First-principles data

Formula & Symmetry & Method & Bulk modulus [GPa] \\
\hline
CoPdAs & No. 189 & r²SCAN & 187 \\